DFT results

According to DFT (r2SCAN), SnSi2Ge3 (Pmm2) has a unit-cell parameter a of 4.053 Å, a unit-cell edge length b of 4.063 Å and a unit cell dimension c of 17.26 Å.
At the GAM level, Mg₃Rh₂NiIn₃ (No. 189) (remark: doubtful: the k-mesh, or the interpolation on it, may be too coarse) shows a DOS within ~0.2 eV of EF of 0.420 states/eV per atom.
According to hybrid DFT (HSE06), a V(Ga)⁰ center (site 1 of 2) in Zn₃Ga₂Se₆ (No. 146) (44-atom cell, chemical potentials of the pure elements) (remark: doubtful: it includes the strain energy of another functional's geometry) has a formation enthalpy of 5.09 eV.
At the EAM (force field) level, TiPtCo₂ (No. 11) shows a volume of 13.4 Å³/atom.
According to r²SCAN+rVV10, an Au(Pt) center in CaLaPt₄ (No. 216) (substituted fraction x = 1/16) has a substitution energy of 0.59 eV.
At the hybrid DFT (HSE06) level, the (001) face of CaFeGe₂O₆ (No. 15) (film thickness 10.4 Å) shows a maximum local spin moment of 3.558 μB.
At the DFT-PBEsol level, a neutral Cd vacancy (next to 2 S, 1 Se and 1 Te) in Cd6S2Se3Te (P31m) (36-atom cell) (remark: doubtful) shows a total spin moment per cell of 0.499 μB and a maximum local spin moment of 0.139 μB.
According to LAK, the (100) face of SnGe₄Si (No. 119) (d_slab = 4.1 Å, hydrogen termination) (remark: doubtful: it includes the strain energy of another functional's geometry) has an E_surf with the bulk solid and H₂ molecules as reference states of 0.225 J/m^2.
According to DFT (r2SCAN), the (100) face of TaCo₃ (No. 139) (film thickness 5.4 Å) has a net magnetic moment μ of 1.01 Bohr magnetons per atom.
According to r²SCAN+SOC, the (100) face of YTe₂ (No. 129) (film thickness 19.7 Å) has a calculated energy band gap of 0.00 eV.
According to optPBE-vdW, the (100) face of Sr₂HfS₄ (No. 55) (film thickness 14.6 Å) (remark: doubtful: it includes the strain energy of another functional's geometry) has a surface energy γ of 0.96 J/m^2.
At the mBEEF level, a Snᵢ⁰ center in Ba₃Zn₂Sn₂ (No. 12) (28-atom cell, chemical potentials of the pure elements) (remark: doubtful: it includes the strain energy of another functional's geometry) shows a formation enthalpy of -0.23 eV.
At the r²SCAN+SOC level, Ti substituting for V (site 1 of 2) in TaV3Mo4 (Pmmm) (1 in 12) shows a DOS within ~0.4 eV of EF of 0.868 states/eV per atom.
According to rev-vdW-DF2, a neutral C interstitial in Cr3As (Pm-3n) (32-atom cell) has a DOS within ~0.4 eV of EF of 0.948 states/eV per atom.
According to MS-B86bl, a B(Si) center in Ba₂SiO₄ (No. 11) (substituted fraction x = 1/8) has a total spin moment per cell of 1.003 μB and a maximum local spin moment of 0.530 μB.
According to DFT-PBEsol, the (110) face of Sc₅ZrRh₄ (No. 123) (film thickness 9.0 Å) has a work function φ of 3.91 eV.
At the DFT (r2SCAN) level, In₂Ga₂AlAs₅ (No. 119) shows a volume of 24.9 Å³/atom.
According to hybrid DFT (HSE06), an Ag(Ir) center (site 1 of 3) in La₂ScIr₄Sb₃ (No. 21) (substituted fraction x = 1/12) has a DOS within ~0.4 eV of EF of 0.404 states/eV per atom.
According to vdW-DF-C09, a vanadium substitutional on Ge in Tl₂GeSe₃ (No. 2) (substituted fraction x = 1/6) (remark: doubtful: it includes the strain energy of another functional's geometry) has a substitution energy of -0.87 eV.
At the DFT (r2SCAN) level, a Sb(Mg) center in wurtz-stannite MgCu₂SiS₄ (substituted fraction x = 1/4) shows a substitution energy of 4.48 eV.
According to r²SCAN+rVV10, TiCuNiAl (F-43m) has a reflectance R at λ = 589 nm of 44.97 %, a 589 nm refractive index of 3.349, an optical extinction coefficient at a wavelength of 589 nm of 2.330, a 193 nm refractive index of 1.547 and an optical extinction coefficient at a wavelength of 193 nm of 2.262.
At the hybrid DFT (HSE06) level, the (100) face of NiBiTe (No. 31) (film thickness 11.9 Å) shows a calculated energy band gap of 0.00 eV.
According to BEEF-vdW, the (112̄0) face of V₂Fe (No. 164) (film thickness 8.1 Å) has a DOS within ~0.2 eV of EF of 1.121 states/eV per atom.
At the DFT-PBEsol level, La substituting for Sc in Sc4TiN4 (I4/m) (1 in 16) shows a substitution energy of 2.97 eV.
According to DFT (r2SCAN), a W(Li) center in lithium niobite (LiNbO₂) (substituted fraction x = 1/8) (remark: doubtful) has a unit cell dimension c of 10.40 Å.
At the r²SCAN+rVV10 level, the (100) face of SrCo₂GeP (No. 107) (film thickness 5.7 Å) shows a work function φ of 3.69 eV.
According to DFT-PBEsol, the (112̄0) face of RbCrSe₂ (No. 164) (film thickness 3.8 Å) has a surface energy γ of 0.37 J/m^2.
According to DFT-PBEsol, ordered Zn₀.₅Hg₀.₅S (No. 26) has a conduction-band effective mass of 0.08 mₑ.
At the DFT (LDA) level, a Si(Ti)⁰ center (site 2 of 4) in Ti₄RuNi₃Si₄ (No. 6) (24-atom cell, chemical potentials of the pure elements) (remark: doubtful: it includes the strain energy of another functional's geometry) shows a formation enthalpy of 2.29 eV.
At the DFT-PBEsol level, Sc₂Al₄As₅Se (No. 5) shows a S-wave velocity of the polycrystalline material of 3.024 km s⁻¹ and a ΘD (elastic) of 376.2 K.
According to PBEsol+SOC, the (100) face of Rh₄Ni₃Ge (No. 139) (film thickness 3.8 Å) has a DOS within ~0.2 eV of EF of 1.550 states/eV per atom, a maximum local spin moment of 0.805 μB and a magnitude of the largest atomic orbital magnetic moment of 0.079 μB.
According to MS-B86bl, the (0001) face of V₂WMo₂ (No. 166) (film thickness 13.3 Å) (remark: doubtful: it includes the strain energy of another functional's geometry) has a surface energy γ of 3.28 J/m^2.